Calculated properties

With r2SCAN+rVV10, we obtain for tetragonal SbTiY in P4/nmm a total magnetic moment per atom of 0.00 μB per atom.